formula	symmetry	functional	atomic volume [A^3/atom]
LiScSe2	Fd-3m, no. 227	r2SCAN+rVV10	20.3